First-principles data

Rh3P3I5Cl (P31m); HSE06+D3(BJ); formation energy from the elements -0.68 eV atom⁻¹
TaAgGa2 (P4/mmm); r²SCAN; formation energy from the elements -0.04 eV atom⁻¹
W2VB4 (Immm); r²SCAN; formation energy from the elements -0.52 eV atom⁻¹
MgTl2SiSe4 (I-42m); SCAN+rVV10; formation energy from the elements -0.73 eV atom⁻¹